| crystal | symmetry | case | functional | remark | result |
|---|---|---|---|---|---|
| MnFe7 | I4/mmm, no. 139 | - | MEAM (force field) | - | shear modulus (Hill average) 83.45 GPa; Young's modulus (Hill average) 214.2 GPa; elastic constant C11 294.3 GPa; elastic constant C12 68.41 GPa; elastic constant C13 130.5 GPa; elastic constant C33 235.0 GPa |
| Cs2RbCrF6 | Fm-3m, no. 225 | - | MACE-MPA-0 (machine-learned potential) | - | shear modulus (Hill average) 13.23 GPa; Young's modulus (Hill average) 34.68 GPa; elastic constant C11 60.54 GPa; elastic constant C12 15.51 GPa; elastic constant C44 9.13 GPa; Poisson's ratio (Hill average) 0.311 |
| Ti2Co3Al2 | R3m, no. 160 | - | SevenNet-l3i5 (machine-learned potential) | - | shear modulus (Hill average) 29.23 GPa; Young's modulus (Hill average) 81.96 GPa; elastic constant C11 174.7 GPa; elastic constant C12 90.24 GPa; elastic constant C13 123.3 GPa; elastic constant C33 297.5 GPa |
| CaCo2Ga2 | I4/mmm | - | PET-OMat-S (machine-learned potential) | - | shear modulus (Hill average) 33.99 GPa; Young's modulus (Hill average) 89.30 GPa; elastic constant C11 124.7 GPa; elastic constant C12 42.95 GPa; elastic constant C13 68.52 GPa; elastic constant C33 111.2 GPa |
| TaNi5 | F-43m | - | SevenNet-l3i5 (machine-learned potential) | - | shear modulus (Hill average) 59.49 GPa; Young's modulus (Hill average) 162.4 GPa; elastic constant C11 269.1 GPa; elastic constant C12 166.0 GPa; elastic constant C44 65.43 GPa; Poisson's ratio (Hill average) 0.365 |
| In3AuSb4 | P4/mmm, no. 123 | - | PET-MAD-S 1.6 (machine-learned potential) | - | shear modulus (Hill average) 19.04 GPa; Young's modulus (Hill average) 50.88 GPa; elastic constant C11 81.37 GPa; elastic constant C12 59.18 GPa; elastic constant C13 19.71 GPa; elastic constant C33 107.5 GPa |
| Pb5C3Ge2 | P3m1, no. 156 | - | PET-MAD-S 1.6 (machine-learned potential) | - | shear modulus (Hill average) 24.92 GPa; Young's modulus (Hill average) 65.22 GPa; elastic constant C11 88.56 GPa; elastic constant C12 37.53 GPa; elastic constant C13 39.84 GPa; elastic constant C33 100.0 GPa |
| CsRb3P2Br10 | Pmm2, no. 25 | keeping the CsRb3P2Cl10 lattice | r2SCAN meta-GGA | - | shear modulus (Hill average) 11.63 GPa; Young's modulus (Hill average) 30.42 GPa; Poisson's ratio (Hill average) 0.308; longitudinal speed of sound in a polycrystal 3.184 km/s; transverse speed of sound in a polycrystal 1.677 km/s |
| La4Au3Ag | Pmm2, no. 25 | - | SevenNet-0 (machine-learned potential) | - | shear modulus (Hill average) 9.14 GPa; Young's modulus (Hill average) 26.03 GPa; Poisson's ratio (Hill average) 0.424; longitudinal speed of sound in a polycrystal 2.749 km/s; transverse speed of sound in a polycrystal 0.999 km/s; elastic Debye temperature 110.7 K |
| IrNiP | P4/nmm, no. 129 | - | MACE-MPA-0 (machine-learned potential) | - | shear modulus (Hill average) 53.14 GPa; Young's modulus (Hill average) 148.1 GPa; elastic constant C11 308.8 GPa; elastic constant C12 187.2 GPa; elastic constant C13 177.0 GPa; elastic constant C33 386.8 GPa |
| In2Al5As4P3 | R3m | - | PET-OMat-S (machine-learned potential) | - | shear modulus (Hill average) 37.11 GPa; Young's modulus (Hill average) 93.69 GPa; elastic constant C11 120.4 GPa; elastic constant C12 40.51 GPa; elastic constant C13 33.98 GPa; elastic constant C33 133.8 GPa |
| LaAuO3 | Ama2 | on the lattice of LaCuO3 | SevenNet-l3i5 (machine-learned potential) | - | shear modulus (Hill average) 45.53 GPa; Young's modulus (Hill average) 122.8 GPa; Poisson's ratio (Hill average) 0.349; longitudinal speed of sound in a polycrystal 4.668 km/s; transverse speed of sound in a polycrystal 2.249 km/s; elastic Debye temperature 311.1 K |
| Cd4Pd2GaAl | P-6m2, no. 187 | - | PET-OMat-S (machine-learned potential) | - | shear modulus (Hill average) 38.38 GPa; Young's modulus (Hill average) 100.1 GPa; elastic constant C11 146.0 GPa; elastic constant C12 72.06 GPa; elastic constant C13 51.66 GPa; elastic constant C33 128.7 GPa |
| TaCu5Au4 | C2/m | - | SevenNet-0 (machine-learned potential) | - | shear modulus (Hill average) 29.80 GPa; Young's modulus (Hill average) 83.85 GPa; Poisson's ratio (Hill average) 0.407; longitudinal speed of sound in a polycrystal 3.655 km/s; transverse speed of sound in a polycrystal 1.450 km/s; elastic Debye temperature 198.0 K |
| Y4Pd2ZnGa | R-3m, no. 166 | keeping the Y4Cu2ZnGa lattice | PET-OMat-S (machine-learned potential) | - | shear modulus (Hill average) 22.88 GPa; Young's modulus (Hill average) 62.52 GPa; elastic constant C11 113.3 GPa; elastic constant C12 62.88 GPa; elastic constant C13 58.79 GPa; elastic constant C33 112.8 GPa |
| Mg6Rh4ZnCdSi4 | Cm, no. 8 | - | SevenNet-l3i5 (machine-learned potential) | - | shear modulus (Hill average) 26.52 GPa; Young's modulus (Hill average) 72.28 GPa; Poisson's ratio (Hill average) 0.363; longitudinal speed of sound in a polycrystal 4.837 km/s; transverse speed of sound in a polycrystal 2.244 km/s; elastic Debye temperature 294.3 K |
| Ba3Au2Hg2Sb4 | P-3m1 | - | PET-OMAD-S (machine-learned potential) | - | shear modulus (Hill average) 18.76 GPa; Young's modulus (Hill average) 49.31 GPa; elastic constant C11 89.15 GPa; elastic constant C12 33.74 GPa; elastic constant C13 28.25 GPa; elastic constant C33 53.50 GPa |
| CaCl2 | Pnma | - | CHGNet 0.3.0+D3(BJ) (machine-learned potential) | doubtful: it relaxed to a cell whose proportions differ from the given one's by over 8% | shear modulus (Hill average) 4.31 GPa; Young's modulus (Hill average) 12.06 GPa; Poisson's ratio (Hill average) 0.399; longitudinal speed of sound in a polycrystal 3.425 km/s; transverse speed of sound in a polycrystal 1.404 km/s; elastic Debye temperature 155.7 K |
| Ca4Mn4P4CN3 | I4mm, no. 107 | - | SevenNet-l3i5 (machine-learned potential) | - | shear modulus (Hill average) 50.22 GPa; Young's modulus (Hill average) 128.0 GPa; elastic constant C11 167.5 GPa; elastic constant C12 37.95 GPa; elastic constant C13 60.42 GPa; elastic constant C33 207.7 GPa |
| CsTlIn2Cl4 | P2/m, no. 10 | keeping the RbTlIn2Cl4 lattice | DFT (PBEsol) | - | shear modulus (Hill average) 6.54 GPa; Young's modulus (Hill average) 18.11 GPa; Poisson's ratio (Hill average) 0.384; longitudinal speed of sound in a polycrystal 2.754 km/s; transverse speed of sound in a polycrystal 1.195 km/s |
| Hf2ZrNi4Si4 | Immm, no. 71 | - | MACE-MPA-0 (machine-learned potential) | - | shear modulus (Hill average) 106.4 GPa; Young's modulus (Hill average) 264.6 GPa; Poisson's ratio (Hill average) 0.243; longitudinal speed of sound in a polycrystal 6.096 km/s; transverse speed of sound in a polycrystal 3.552 km/s; elastic Debye temperature 484.1 K |
| Ga4Al3P3Sb4 | R3m, no. 160 | - | SevenNet-0 (machine-learned potential) | - | shear modulus (Hill average) 16.82 GPa; Young's modulus (Hill average) 45.12 GPa; elastic constant C11 71.69 GPa; elastic constant C12 34.02 GPa; elastic constant C13 31.50 GPa; elastic constant C33 91.35 GPa |
| Co6NiGe2Si2 | P3m1, no. 156 | - | SevenNet-l3i5 (machine-learned potential) | - | shear modulus (Hill average) 38.23 GPa; Young's modulus (Hill average) 106.7 GPa; elastic constant C11 235.3 GPa; elastic constant C12 178.0 GPa; elastic constant C13 103.6 GPa; elastic constant C33 294.4 GPa |
| SrPd2ZnAl | I-4m2 | - | PET-OMat-S (machine-learned potential) | - | shear modulus (Hill average) 17.70 GPa; Young's modulus (Hill average) 48.88 GPa; elastic constant C11 88.16 GPa; elastic constant C12 48.51 GPa; elastic constant C13 64.44 GPa; elastic constant C33 90.12 GPa |